Simulation summary

tetragonal BaZrN2(001)/cubic BP(100) heterojunction
functional: r²SCAN+rVV10 with HSE06 band edges
VBO (BaZrN2 − BP): 0.01 eV
CBO (BaZrN2 − BP): 0.04 eV

I-42d CdSnP2(101) on I-42d AgAlSe2(101)
functional: r²SCAN+rVV10
interface dipole: -0.46 eV

VCs4S4 (space group #137)
functional: r²SCAN+rVV10 shifted to the HSE06 gap
absorption threshold for vertical transitions at α = 10 μm⁻¹: 3.61 eV

FeYBC (space group #129)
functional: r²SCAN with spin–orbit coupling
Fe orbital magnetic moment (spin quantization axis along c): 0.048 Bohr magnetons
Y orbital moment for magnetization along the a axis: -0.006 Bohr magnetons
Fe orbital moment for magnetization along the a axis: 0.080 Bohr magnetons

FeYGe2O7 (space group #12)
functional: r²SCAN with spin–orbit coupling
MAE density: 0.12 MJ/m³
MCA energy: 0.11 meV per magnetic atom

FeCuTeO6 (space group #102)
functional: DFT-r2SCAN
Curie transition temperature: 322 K
spin stiffness D: 289 meV Å²
exchange stiffness parameter: 3.7 pJ/m

ZnWN2 (space group P63mc)
functional: GW (G₀W₀@HSE06)
computed energy gap: 0.52 eV

Ge3As2Te6 (space group #166), conduction electrons
functional: r²SCAN with spin–orbit coupling
remark: The undoped crystal's own electrons and holes change the coefficient by 10 μV/K or more up to 10¹⁸ per cm³ at 300 K, up to 10²⁰ at 600 K and up to 10²⁰ at 900 K, and the second set's often at heavier doping and lower temperature too. Those values, of which some even have their sign reversed, hang on the gap, and on giving electrons and holes the same relaxation time. r2SCAN usually makes a gap too narrow
peak thermoelectric power factor per relaxation time at 300 K: 37 ×10¹⁰ W/(m K² s)
peak thermoelectric power factor per relaxation time at 600 K: 100 ×10¹⁰ W/(m K² s)
peak thermoelectric power factor per relaxation time at 900 K: 160 ×10¹⁰ W/(m K² s)